DFT results

Formula & Space group & Functional & Remark & Enthalpy of mixing ΔH_mix from the Pm end members Pd3NiGe2Si2 and Pd3PtGe2Si2 [meV atom⁻¹] \\
\hline
Pd6NiPtGe4Si4 & Cm & LAK & doubtful: it includes the strain energy of another functional's geometry & -1.358 \\